DFT results

| compound | space group | system | functional | remark | result |
|---|---|---|---|---|---|
| coherent epitaxial Ti layer on clean TiC(100) | - | 2 ML coverage | r2SCAN+rVV10 | - | work function, φ 4.03 eV; nearest-neighbour distance between first-layer atoms and substrate C atoms 2.10 angstrom; magnitude of the Hirshfeld spin moment per top-layer atom 0.67 Bohr magnetons; top-layer d-band center, ε$_{d}$ − E$_{F}$ 1.10 eV |
| titanium disilicide (TiSi$_{2}$) | Fddd, #70 | freestanding 1.7 nm thick membrane with (001) surface orientation, made, 8-atomic-layer slab with an ordered overlayer of 5.1 F atoms per nm² adsorbed on its upper surface, axes chosen so that a < b < c | r2SCAN meta-GGA | this method missed its lab check on elements' work functions | (Φ$_{top}$ + Φ$_{bottom}$)/2 4.68 eV |
| an adlayer of atomic P on Co(0001) | - | 0.85 nm² cell | rev-vdW-DF2 | - | work function at a coverage of 9.4 per nm² 5.39 eV; mean Bader partial charge summed over each adsorbate, at 9.4 adsorbates per square nanometer -0.08 e; work function at a coverage of 10.6 per nm² 5.37 eV; mean Bader partial charge summed over each adsorbate, at 10.6 adsorbates per square nanometer -0.08 e; work function at a coverage of 11.8 per nm² 5.36 eV; mean Bader partial charge summed over each adsorbate, at 11.8 adsorbates per square nanometer -0.08 e |
| cobalt aluminide (CoAl) | Pm$\bar{3}$m, #221 | freestanding nanowire (growth direction [110], diameter 0.46 nm), 6 atoms per unit cell, composition Al$_{3}$Co$_{3}$ | r2SCAN on rescaled PBEsol geometries | this method missed its lab check on elements' work functions; partly reconstructed from the ideal cut | electron work function 4.10 eV |
| O-precovered Ru(0001) (θ = 0.25 ML, hcp hollows, 2×2 structure) | - | inhibitor layer of (dimethylamino)trimethylsilane (bound by SiMe3(NMe2) → SiC3H9* + C2H6N*), 1.76 nm² surface unit cell, packing density 0.6 molecules/nm² | r2SCAN+rVV10 | - | work function φ 4.27 eV |
| iridium (Ir) | Fm$\bar{3}$m, #225 | freestanding 1.36 nm thick membrane with (110) surface orientation, made, thickness of 10 atomic planes | r2SCAN meta-GGA | this method missed its lab check on elements' work functions | electron work function 4.97 eV |
| molybdenum phosphide (MoP) | P$\bar{6}$m2, #187 | freestanding nanowire (growth direction [0001], diameter 0.96 nm), 16 atoms per unit cell, composition Mo$_{8}$P$_{8}$ | PBEsol on rescaled r2SCAN geometries | this method missed its lab check on elements' work functions | electron work function 4.49 eV |
| pseudomorphic Os on Hf(0001) | - | 2 monolayers | r2SCAN+rVV10 | the slab's magnetism may be an artefact | work function, φ 5.00 eV; nearest-neighbour distance between first-layer atoms and substrate Hf atoms 2.76 angstrom; magnitude of the Hirshfeld spin moment per top-layer atom 0.01 Bohr magnetons; top-layer d-band center, ε$_{d}$ − E$_{F}$ -1.32 eV |
| overlayer of CO on Si-terminated Mo$_{5}$Si$_{3}$(110) | - | slab cell with a surface area of 1.01 nm² | rev-vdW-DF2 | - | work function at a coverage of 6.0 per nm² 5.82 eV; mean Bader partial charge summed over each adsorbate, at 6.0 adsorbates per square nanometer -0.44 e; work function at a coverage of 8.0 per nm² 6.11 eV; mean Bader partial charge summed over each adsorbate, at 8.0 adsorbates per square nanometer -0.48 e; work function at a coverage of 9.9 per nm² 6.26 eV; mean Bader partial charge summed over each adsorbate, at 9.9 adsorbates per square nanometer -0.52 e |
| copper (Cu) | Fm$\bar{3}$m, #225 | freestanding 0.62 nm thick membrane with (111) surface orientation, made, 3 atomic layers thick, top surface covered by an ordered chlorine overlayer at 9 atoms nm⁻² | r2SCAN meta-GGA | this method missed its lab check on elements' work functions | (Φ$_{top}$ + Φ$_{bottom}$)/2 5.04 eV |
| surface-bound CN on the Si-terminated (112) plane of tetragonal-phase WSi$_{2}$ | - | slab cell with a surface area of 1.24 nm² | rev-vdW-DF2 | the surface itself rearranges; at best metastable in rev-vdW-DF2; may be far too high, as forms that rebuild the surface were set aside | work function at a coverage of 14.5 per nm² 9.16 eV; mean Bader partial charge summed over each adsorbate, at 14.5 adsorbates per square nanometer -1.39 e |
| iridium monosilicide (IrSi) | Pnma, #62 | freestanding 1.11 nm thick membrane with (100) surface orientation, made, 12-atomic-layer slab, Si-terminated on both sides, unrelaxed spacing of 1.00 Å to the subsurface Ir layer | r2SCAN meta-GGA | this method missed its lab check on elements' work functions | electron work function 4.99 eV |